Relaxed structures from a DFT study of the reaction SiH3N(CH3)2* → SiH2N(CH3)2* + H* on Si-terminated NbSi2(10-12) precovered with 6.5 Br per nm²

They can include metastable forms and reference structures, such as a clean host or a free molecule. Learned potentials proposed many of the starting structures, and made any amorphous part.

A slab (Br10Nb27Si60), relaxed in rev-vdW-DF2 with the first 45 atoms held:
97
Lattice="14.3393 0 0 -4.658 10.7008 0 0 0 25" pbc="T T F"
Si 10.837 1.617 6
Si 6.56 2.243 6.037
Si -0.275 5.184 6
Si 9.787 5.81 6.037
Si 2.952 8.751 6
Si -1.325 9.377 6.037
Si 13.782 0.504 6.487
Si 2.67 4.071 6.487
Si 5.897 7.638 6.487
Nb 8.364 0.541 6.881
Si 4.105 1.081 6.863
Nb 11.592 4.108 6.881
Si 7.332 4.648 6.863
Nb 0.479 7.674 6.881
Si 10.559 8.215 6.863
Nb 0.284 2.986 7.313
Nb 3.511 6.553 7.313
Nb 6.738 10.12 7.313
Nb 1.702 0.082 7.744
Nb 4.929 3.648 7.744
Nb 8.156 7.215 7.744
Si 9.119 3.031 7.763
Si -1.993 6.598 7.763
Si 1.234 10.165 7.763
Si 12.238 1.901 8.138
Si 1.126 5.468 8.138
Si 4.353 9.035 8.138
Si 6.803 2.023 8.588
Si 2.526 2.649 8.626
Si 10.03 5.59 8.588
Si 5.753 6.216 8.626
Si -1.082 9.157 8.588
Si 8.981 9.783 8.626
Si 9.748 0.911 9.076
Si -1.364 4.478 9.076
Si 1.863 8.045 9.076
Nb 4.331 0.947 9.47
Si 0.071 1.487 9.451
Nb 7.558 4.514 9.47
Si 3.298 5.054 9.451
Nb 10.785 8.081 9.47
Si 6.525 8.621 9.451
Nb 10.589 3.393 9.901
Nb -0.523 6.96 9.901
Nb 2.704 10.526 9.901
Nb 12.01 0.495 10.288
Si 5.064 3.417 10.318
Nb 0.896 4.081 10.346
Si 8.328 7.025 10.32
Nb 4.128 7.634 10.296
Si -2.81 10.572 10.347
Si 8.205 2.293 10.694
Si 11.4 5.864 10.678
Si 0.342 9.413 10.717
Si 1.752 6.687 11.122
Si 4.969 10.173 11.132
Si 12.84 3.061 11.208
Si 5.91 5.958 11.171
Si 9.213 9.59 11.175
Si 2.665 2.42 11.27
Si 5.719 1.307 11.74
Si 8.968 4.854 11.71
Si -2.107 8.432 11.708
Nb 0.241 1.372 12.047
Nb 3.552 4.99 11.967
Si -0.845 5.431 12.039
Si 10.4 1.864 12.134
Nb 6.79 8.531 12.111
Si 2.606 8.989 12.123
Nb 3.384 0.18 12.423
Nb 6.563 3.761 12.395
Nb 9.768 7.377 12.428
Nb 7.988 0.795 12.822
Nb 11.165 4.393 12.838
Si 12.155 0.329 12.877
Si 4.458 7.523 12.9
Nb 0.158 7.87 12.868
Si 1.25 4.943 12.981
Si 7.402 6.204 13.028
Si 4.224 2.776 13.098
Si -3.62 9.85 13.088
Si 8.835 3.117 13.504
Si -2.306 6.723 13.535
Si 1.039 10.198 13.484
Si 5.236 10.009 13.766
Si 12.482 2.434 13.925
Si 2.415 6.843 13.953
Br 0.656 2.958 14.352
Br 8.442 8.506 14.508
Br 6.399 5.131 14.89
Br 3.546 1.462 14.956
Br 6.879 0.344 15.33
Br 9.861 4.219 15.299
Br -1.045 7.554 15.335
Br 5.42 9.431 15.981
Br 12.357 1.711 16.116
Br 2.735 6.359 16.152
